{"formula": "rocksalt MgO", "case": "P-for-O substitution, 1 out of 16", "xc": "r2SCAN+D4", "ΔE_sub [eV]": 10.3}
{"formula": "ordered Mg0.5Zn0.5Cl2", "sg": "C2/m", "case": "In-for-Mg substitution, +1.6% biaxial strain in the (100) plane ({0001} of the parent hexagonal lattice), 1 in 6 substituted", "xc": "r2SCAN+rVV10", "remark": "doubtful: it includes the strain energy of another functional's geometry", "ΔE_sub [eV]": 3.8}
{"formula": "hcp Cd", "sg": "P63/mmc", "case": "Ga substituting for Cd, 1 in 36", "xc": "PET-MAD-S 1.6 (machine-learned potential)", "ΔE_sub [eV]": 0.4}
{"formula": "ordered InSb0.25P0.75", "sg": "P-43m", "case": "S-for-P substitution, 1 out of 12", "xc": "PBEsol", "ΔE_sub [eV]": -0.1}
{"formula": "MgCdSn2O6", "sg": "R3", "case": "In substituting for Cd, 1 in 4", "xc": "PET-OMat-S (machine-learned potential)", "ΔE_sub [eV]": -0.4}
{"formula": "ordered AlP0.5As0.5", "sg": "Cm", "case": "Ga-for-Al substitution (next to 1 As and 3 P), biaxially strained by -3.6% in the (11-20) plane ({110} in cubic notation), substituted fraction 1/18", "xc": "PET-OMat-S (machine-learned potential)", "ΔE_sub [eV]": 0.4}
{"formula": "C2SiZr", "sg": "R3m", "case": "Ga-for-Si substitution, 1 out of 7", "xc": "PBEsol", "ΔE_sub [eV]": 1.6}
{"formula": "NbS8W3", "sg": "P-6m2", "case": "Sb-for-S substitution (site 3 of 4), 1 out of 24", "xc": "SevenNet-l3i5 (machine-learned potential)", "remark": "doubtful: it includes the strain energy of another functional's geometry", "ΔE_sub [eV]": 2.0}